DFT results

At the r2SCAN+rVV10 level, a 3-atom Au cluster on α-cristobalite SiO2(101) with 4.9 single silanols per nm² (unreacted with the surface) (remark: this method missed its lab check; the flat form isn't level) shows an energy of the heaped or upright form less the flat-lying form of -0.05 eV.